[HSE06] amorphous Hf0.5Zr0.5O2 film on amorphous SiO2, O atom (bonded to 2 Hf at 2.04 to 2.21 Å and 1 Zr at 2.06 Å; 5.1 Å from the defect's centre; 2.8 Å into the amorphous Hf0.5Zr0.5O2 from the interface) at an O vacancy (charge -2; 5.6 Å into the amorphous Hf0.5Zr0.5O2 from the interface) in a stack (remark: one small model of the interface; includes a wider rearrangement of the stack): net charge on O from ground-state IAO population analysis = -0.80 e
[r2SCAN] pristine Al(111) after an uptake of 14.5 O atoms nm⁻², recoil ejection of Al from the surface, Al launched straight out along the surface normal, 9×Al-Al + 3×Al-O bonds, 0.72 Å under the highest atom, A = 0.83 nm², T = 0 K (remark: this method missed its lab check on differences between elements' cohesive energies): vertical dissociation energy for removing a neutral aluminum atom at fixed geometry = 8.06 eV
[RPBE on rescaled r²SCAN geometries] Cu3Pt intermetallic in Pm-3m, no. 221, mode I cleavage on (100), Cu₃Au-type, interplanar spacing 1.84 Å at the cut, Cu/Pt mixed layer exposed on one fracture surface, Cu layer on the other (remark: not checked against measurements): relaxed work of separation W_sep in the 1×1 surface cell (both surfaces combined) = 2.81 J m⁻², unrelaxed work of separation (both surfaces combined) = 2.84 J m⁻², maximum traction under rigid separation (estimated at the r2SCAN peak-traction opening) = 20.7 GPa
[r²SCAN+rVV10//rev-vdW-DF2] CH3 adsorbed on Al-terminated θ-CuAl2(001) precovered with 2.2 Me-amd per nm², 1.83 nm² cell, Me-amd: N,N'-dimethylacetamidinate (remark: the same calculation in rev-vdW-DF2 missed its lab check on clean surfaces; the layer has a lower arrangement that the search missed; the clean surface's cell may differ in width): change in adsorbate binding energy from the clean surface (positive = weakened, negative = strengthened) = -0.08 eV
[r2SCAN] Ru in P63/mmc, no. 194, ordered alloy with Ni substituting for 1 of 16 Ru atoms, neutral Ru15Ni supercell, space group P-6m2, uniaxial tension along [0001], all other stress components relaxed (remark: run without spin, though a magnetic state lies lower at the highest stress): relative change in volume ΔV/V0 under 1% tensile strain = 0.5 %, relative change in volume ΔV/V0 under 2.5% tensile strain = 1.4 %, relative change in volume ΔV/V0 under 5% tensile strain = 2.9 %, relative change in volume ΔV/V0 under 7.5% tensile strain = 4.5 %, relative change in volume ΔV/V0 under 8.8% tensile strain = 5.2 %, relative change in volume ΔV/V0 under 10% tensile strain = 5.9 %
[rev-vdW-DF2] N2O adsorbed on Mo(110) with an Cl precoverage of 8.9 nm⁻², surface cell area 1.12 nm² (remark: the layer rearranges into a higher form than its reference, and a lower one may exist; an adsorbed state may be short-lived): shortest N–Mo bond length between adsorbate and surface = 2.04 Å, intra-adsorbate N–N bond length = 1.39 Å, N-O bond length of the adsorbed species = 1.23 Å
[HSE06] CuAu-I ordered InGaAs2 in P-4m2, interstitial He, an ordered alloy, in the lowest form on its migration path (remark: a rival form or path lies close; not checked against measurements): defect relaxation volume for q = 0 = 4.1 Å3
[r2SCAN] InN:Ge (P6₃mc) with [Ge] = 8.9×10²⁰ cm⁻³ (2.78% of In sites), periodic neutral impurities, r2SCAN lattice of the undoped host (remark: not checked against measurements): (EF − E_CBM)_SOC − (EF − E_CBM)_noSOC for the rigid-band pristine host with the same number of electrons = -0.002 eV
[RPBE//rev-vdW-DF2] the reaction Sc(N(CH3)2)3* → Sc(CH3NCH2)(N(CH3)2)2* + H* on Sc/Si-terminated ScSi(010) (axes c < a < b) (remark: this method puts whole depositions too far uphill): ΔrE for separately adsorbed species = -0.46 eV
[LAK + Landauer transport] Cu replacing Co at the Σ = 3 (112)[1-10] symmetrical tilt grain boundary in C1 (fluorite) CoSi2, solute coverage 0.96 atoms/nm² (remark: the same calculation in r2SCAN missed its lab check on pure metals' clean boundaries; may not be converged): solute-induced increase in specific grain boundary resistance = -0.010 fΩ m², resistance-area product = 1.79 fΩ m², R̄ = 59.1 %, Landauer conductance per unit area = 0.3298 ×10¹⁵ S/m²
[r2SCAN] Ge_Ni in a-Ni60Nb40, averaged over sites (remark: not checked against measurements; a learned potential made the glass; only 2 sites gave a value): substitutional defect formation energy (bulk Ge and bulk Ni reservoirs) = -0.34 eV
[r²SCAN on HSE06 geometries] rutile TiO2 in P42/mnm, Ru on Ti's site, charge +3, spin 1/2, about Cs symmetry, nucleus: O with 3 Ti at 1.84 to 2.01 Å, 4.6 Å from the atom with the most spin, mean of 4 alike (remark: in a test radical the isotropic part was over 25% off the all-electron value): ¹⁷O Fermi contact term = -1.08 MHz, A_dip(¹⁷O) (A∥ = A_iso + 2A_dip) = -0.62 MHz
[r2SCAN] V_O near the a-SiO2/a-InGaZnO4 interface, model 2, 5.7 Å from interface 2 in a-SiO2, coordinated by 2 Si, EF at the a-InGaZnO4 VBM, chemical potential referenced to O2 molecules (remark: one site in one model; a lower state of another sort isn't counted; not checked against measurements): defect formation energy in charge state +2 = 2.43 eV
[transition-state theory on r²SCAN+rVV10] single W adatom on Ta(110) with Pt in a quarter of its top layer (remark: not checked against measurements; the added element's arrangement is assumed; the prefactor is assumed, and may be tenfold off): single-path rate of place exchange between adatom and surface atom at 25 °C = 1.3e-08 s⁻¹, single-path rate of place exchange between adatom and surface atom at 100 °C = 0.00017 s⁻¹, single-path rate of place exchange between adatom and surface atom at 250 °C = 8.5 s⁻¹, single-path rate of place exchange between adatom and surface atom at 400 °C = 3400 s⁻¹
[r²SCAN+rVV10] Nb5 adsorbed on single-layer 1T-PtSe2, most stable isomer not lying flat on the surface (remark: the heaped form may be barely stable, or a saddle): shortest Nb-Nb distance in the cluster = 2.44 Å, d_min to surface Se = 2.43 Å, Q_Bader of the cluster = 2.62 e, net spin magnetization of the cluster by Hirshfeld partitioning = 0.0 μ_B, energy to detach the cluster from the support with its shape held frozen (positive if bound) = 8.10 eV
[HSE06 ΔSCF on r²SCAN+rVV10 geometries] amorphous HfO2 surface at a coverage of 6.7 OH per nm², S atom (bonded to O of the surface) of adsorbed atomic S, surface coverage 0.84 nm⁻² (remark: not checked against measurements; one small patch, and a learned potential made the glass; a bond of the surface opens): S 2p3/2 binding energy shift relative to S bonded to 2 H in gas-phase H2S = -2.87 eV